Calculated properties

Calculations on O_S at the (0001) I2 stacking fault in CdS (cadmium monosulfide) in P6_3mc, no. 186 (defect charge of 0) with r²SCAN yield a Q_Bader(O), site nearest the fault plane of -1.20 e, a d_min(O–X) at the site nearest the fault plane, X = any neighboring atom of 2.25 Å, a Bader charge of O far from the fault of -1.21 e, a shortest bond length of O in the bulk-like region away from the fault of 2.249 Å and a ΔV_rel at a site remote from the fault plane of -22.8 Å3.
With r2SCAN on r2SCAN+rVV10 geometries, we obtain for an O atom (in HO2; bonded to H and O, and to In of the surface) of reacted H2O2 (split into HO2 (on In) and H (on O)) on C-type (bixbyite) In2O3(111) without adsorbates (adsorbate coverage of 0.56 per nm²) (remark: other products may be lower) a ground-state q_Bader(O) of -0.74 e.
With r2SCAN on r2SCAN+rVV10 geometries, we obtain for a surface O atom (bonded to 2 Ga; 1.0 Å below the adsorbate-free surface's top heavy atom) beside the adsorbed product of the step O-H* + O-Ta(NMe2)4* → (O)2Ta(NMe2)3* + HNMe2 (earlier: Ta(NMe2)5 binds at O-H and loses NMe2 as HNMe2) on amorphous InGaZnO4 with 6.9 OH per nm² (coverage 0.86 per nm²) (remark: one small patch, and a learned potential made the glass; the surface is metastable, as it has a lower form; the product may have lower forms) a ground-state q_Bader(O) of -1.23 e and a Bader atomic charge q(O) in the core-hole final state, hole charge counted of -0.74 e.
With r²SCAN, we obtain for Mg on Sc's site next to interstitial H in cubic Sc2O3 in Ia-3 (charge 0, on the Sc site with 6 O at 2.08 to 2.16 Å) an atoms-in-molecules (AIM) charge of one oxygen atom 1.4 Å from the defect's center of -1.46 e, an atoms-in-molecules (AIM) charge of one oxygen atom 1.6 Å from the defect's center of -1.43 e, an atoms-in-molecules (AIM) charge of one oxygen atom 2.5 Å from the defect's center of -1.41 e, a mean Bader charge on 2 O atoms at 2.6 Å from the defect centre of -1.42 e, an atoms-in-molecules (AIM) charge of one oxygen atom 2.8 Å from the defect's center of -1.42 e and a mean Bader charge on 5 Sc atoms at 3.2 Å from the defect centre of 2.07 e.
With r2SCAN on r2SCAN+rVV10 geometries, we obtain for a surface O atom (bonded to 3 Ru, and to Mo of the adsorbate; 0.2 Å above the adsorbate-free surface's top heavy atom) beside intact adsorbed Mo(NtBu)2(NMe2)2 on Ru(0001), with a quarter layer of O in hcp hollows (2×2) (coverage 0.57 per nm²) a ground-state q_Bader(O) of -1.00 e and a Bader atomic charge q(O) in the core-hole final state, hole charge counted of -0.72 e.
Calculations on Hf-site Mg neighboring Hf-site Ti in ordered Hf0.5Zr0.5O2 in Pc, no. 7 (defect with net charge 0 in the polar orthorhombic polymorph, (001) planes occupied alternately by hafnium and zirconium) with r²SCAN yield an atoms-in-molecules (AIM) charge of one oxygen atom 1.0 Å from the defect's center of -1.31 e, an atoms-in-molecules (AIM) charge of one oxygen atom 2.0 Å from the defect's center of -0.74 e, an atoms-in-molecules (AIM) charge of one oxygen atom 2.3 Å from the defect's center of -1.28 e, a Bader charge of one O atom 2.7 Å from the defect center (lower value of the 2 types at that distance) of -1.39 e, a partial charge q from Bader analysis of one O atom 2.7 Å away from the defect center, the higher in signed value of 2 types there of -1.30 e and an atoms-in-molecules (AIM) charge of one oxygen atom 2.8 Å from the defect's center of -1.30 e.
With r2SCAN on r2SCAN+rVV10 geometries, we obtain for an O atom (in C5HF6O2; bonded to C, and to Zn of the surface) of reacted hexafluoroacetylacetone (enol) (split into C5HF6O2 (on Zn) and H (on O)) on hydroxylated ZnO(10-10) surface of wurtzite with 3.0 terminal OH, 3.0 bridging OH and 3.0 H2O molecules per nm² (adsorbate coverage of 0.75 per nm²) (remark: other products may be lower) a ground-state q_Bader(O) of -1.20 e, a Bader atomic charge q(O) in the core-hole final state, hole charge counted of -0.73 e and a ΔN_Bader of the adsorbate (core-hole state minus ground state, overestimates charge transfer) of 0.15.
With r²SCAN, we obtain for an added O atom (bonded to 4 Ru at 1.91 to 1.93 Å; 3.5 Å into the electrode from the electrode's outer plane) at interstitial O (3.5 Å into the electrode from the electrode's outer plane) in a stack of a-SiO2 between two Ru(0001) contacts (1.1 extra O/nm²) (remark: one small model of the interface) a q_Bader(O) in the ground state of -0.98 e.
Calculations on Si-site Ga neighboring Si-site Mg in low quartz (silicon(IV) oxide) (defect charge of -1) with r²SCAN yield an atoms-in-molecules (AIM) charge of one oxygen atom 1.2 Å from the defect's center of -0.69 e, an atoms-in-molecules (AIM) charge of one oxygen atom 2.1 Å from the defect's center of -0.89 e, a Bader charge of one O atom 2.3 Å from the defect center (lower value of the 2 types at that distance) of -1.59 e, a partial charge q from Bader analysis of one O atom 2.3 Å away from the defect center, the higher in signed value of 2 types there of -1.49 e, an atoms-in-molecules (AIM) charge of one oxygen atom 2.4 Å from the defect's center of -1.48 e and a Bader charge of one O atom 3.1 Å from the defect center (lower value of the 2 types at that distance) of -1.60 e.
Calculations on an O atom (in Cl2MoO2; bonded to Mo) of reacted MoO2Cl2 (turned into Cl3MoO2 (with Cl from the slab, on Si)) on (2×1)-reconstructed Si0.5Ge0.5(100) with each dimer atom capped by a single Cl (adsorbate coverage of 0.82 per nm²) with r2SCAN on r2SCAN+rVV10 geometries (remark: one random arrangement of the alloy; other products may be lower; less sure, as electrons probably drifted into a level that the hole pulls down) yield a Bader atomic charge q(O) in the core-hole final state, hole charge counted of -0.48 e and a ΔN_Bader of the adsorbate (core-hole state minus ground state, overestimates charge transfer) of 0.54.
With r²SCAN, we obtain for Mg-site vanadium in B1 magnesium monoxide (charge +3, atom: O with 1 V at 1.90 Å and 5 Mg at 2.16 to 2.40 Å, 1.9 Å from the defect) an O Bader charge q (ground state) of -1.41 e and a change in O Bader charge relative to the perfect crystal of 0.26 e.
With r2SCAN on r2SCAN+rVV10 geometries, we obtain for a surface O atom (bonded to H and Hf, and to Ti of the adsorbate; accepting an H bond from O; 1.7 Å below the adsorbate-free surface's top heavy atom) beside the adsorbed product of the step O-H* + Ti(OiPr)4 → O-Ti(OiPr)3* + iPrOH on amorphous HfO2 with 6.7 OH per nm² (coverage 0.84 per nm²) (remark: one small patch, and a learned potential made the glass; the product may have lower forms) a ground-state q_Bader(O) of -1.36 e and a Bader atomic charge q(O) in the core-hole final state, hole charge counted of -0.86 e.
Calculations on a surface O atom (bonded to 3 La, and to Zr of the adsorbate; 0.4 Å below the adsorbate-free surface's top heavy atom) beside the adsorbed product of the step O-Zr(C5H5)(NMe2)2* + H2O → O-Zr(C5H5)(NMe2)(OH)* + HNMe2 (earlier: ZrCp(NMe2)3 binds at O-H and loses NMe2 as HNMe2) on hydroxylated hexagonal La2O3(0001) (10.0 OH/nm²) (adsorbate coverage of 0.83 per nm²) with r2SCAN on r2SCAN+rVV10 geometries (remark: one of several forms of this termination; the surface is metastable, as it has a lower form; the product may have lower forms) yield a ground-state q_Bader(O) of -1.28 e.
Calculations on O at a vacancy trap on the N sublattice of Nb2N (niobium subnitride) in P-31m, no. 162 (lowest-energy N site, O coordinated to 6 Nb) with r²SCAN yield a net Bader charge of oxygen of -1.40 e and a volume of the O atom's Bader basin of 8.8 Å3.
Calculations on La-site Ca neighboring H in an interstitial position in rhombohedral lanthanum aluminium oxide (defect charge of 0) with r²SCAN yield a mean Bader charge on 2 O atoms at 3.5 Å from the defect centre of -1.56 e, an atoms-in-molecules (AIM) charge of one oxygen atom 3.7 Å from the defect's center of -1.56 e and an atoms-in-molecules (AIM) charge of one oxygen atom 4.1 Å from the defect's center of -1.57 e.
Calculations on Si-site Hf neighboring N-site O in beta-trisilicon tetranitride (charge +1, on the N site with 3 Si at 1.73 Å, atom: O with 2 Si at 1.72 to 1.73 Å and 1 Hf at 2.04 Å, part of the defect) with r²SCAN yield an O Bader charge q (ground state) of -1.59 e.